Computed values

## monoclinic Mg3Y2Co2 in P2/m, no. 10
HSEsol+SOC results
theoretical band gap: 0.00 eV

## La3Pt2Cu4, (001) film, about 8 Å thick ({10-11} on the underlying hexagonal axes), with Au for the outermost Cu
DFT (r2SCAN) results
theoretical band gap: 0.00 eV